crystal	space group	theory	orientationally averaged effective hole mass (harmonic average) [m_e]
In$_4$Al$_3$P$_4$As$_3$	R3m	DFT (PBEsol)	0.213